According to LDA, AlCu₂Pd (F4̄3m) has a calculated band gap of 0.00 eV. According to HSE06, SnCSi6 (Pmm2) has a calculated band gap of 0.00 eV. According to HISS, ordered ZnGa₀.₅Al₀.₅ (C2/m) (P = 16 GPa) has a calculated band gap of 0.00 eV. At the LDA level, BaLu₄O₈Pb (Amm2) ((001) in-plane biaxial strain of +3%) shows a calculated band gap of 2.66 eV. At the HSE06 level, CdF₆Na₃ (R3) shows a calculated band gap of 0.00 eV. At the r2SCAN level, LiPt₂Ru (P4/mmm) (lattice fixed to that of RuPt₂Au) shows a calculated band gap of 0.00 eV. According to SCAN, Mo₂V₃ (R3̄m) (P = 6 GPa) has a calculated band gap of 0.00 eV. At the HLE17 level, fluorite-type cobalt disilicide ([110]–[001] shear strain: +2.25%) shows a calculated band gap of 0.00 eV. At the MGGAC level, Sr2Ag2AsPO8 (Amm2) (-1% uniaxial strain along [010]) shows a calculated band gap of 2.27 eV. According to M06-SX, ordered InP₀.₇₅Sb₀.₂₅ (I4̄2m) has a calculated band gap of 0.94 eV. At the SCAN level, AlB₂P₃ (P3m1) shows a calculated band gap of 0.54 eV. At the LDA level, Mg3ZnCd (Imm2) (at 1.5 GPa) shows a calculated band gap of 0.00 eV.